Calculated properties

orthorhombic Pca2₁ HfO2, (001) film at +2% biaxial strain / r2SCAN+rVV10 / average transverse effective charge Z*T of Hf: 5.20 e / average transverse effective charge Z*T of O: -2.60 e
orthorhombic Pca2₁ Hf0.5Zr0.5O2, (101) film at -2% biaxial strain, one quasi-random Hf16Zr16O64 cell / r2SCAN+rVV10 / average transverse effective charge Z*T of Hf: 5.25 e / average transverse effective charge Z*T of Zr: 5.33 e / average transverse effective charge Z*T of O: -2.64 e